{"formula": "(2×2) phase of fcc-site O on Ir(111) at 1/4 ML coverage", "case": "C atom (bonded to 2 F, and to Ir of the surface) of intact adsorbed CF2, coverage = 0.98/nm2", "xc": "r2SCAN+rVV10", "remark": "at best metastable, as a reacted form is lower", "bond length d(C-F) [Å]": 1.31, "distance from adsorbate C to the bonded surface Ir atom [Å]": 1.87, "Δz above the uppermost heavy atom of the adsorbate-free surface [Å]": 0.9}
{"formula": "a-SiO₂ (4.1 Si-CH₃/nm²)", "case": "C atom (in C4F5; bonded to F and 2 C) of reacted hexafluorobutadiene (split into C5H3F5 (with CH3 from the slab, with no bond to the surface) and F (on Si)), coverage = 0.69/nm2", "xc": "r2SCAN+rVV10", "remark": "one small patch, and a learned potential made the glass; other products may be lower", "bond length d(C-F) [Å]": 1.30, "shortest C–C bond length [Å]": 1.31, "maximum C–C bond length [Å]": 1.43, "Δz above the uppermost heavy atom of the adsorbate-free surface [Å]": -0.2}